r²SCAN on HSE06 geometries gives C on O's site next to Zr on Hf's site in HfO2 (Pca21) (charge +1, spin 1/2, on the O site with 4 Hf at a mean 2.18 Å, about C1 symmetry, nucleus: Hf with 7 O at 2.03 to 2.25 Å, 4.51 Å from the atom with the most spin) (remark: the electron may be partly the host's own; the isotropic part lacks core polarization) a Hf-177 isotropic HFCC of 12.8 MHz and a dipolar ¹⁷⁷Hf hyperfine coupling constant T (A∥ = a$_{iso}$ + 2T) of 1.02 MHz.